First-principles data

formula & case & functional & minimum Ti–Ta interatomic distance [Å] \\
\hline
ε-TaN(10-11), N-terminated, with one N at 0.8 Å depth replaced by Ti & relaxed Ti position: off-site & rev-vdW-DF2 & 2.68 \\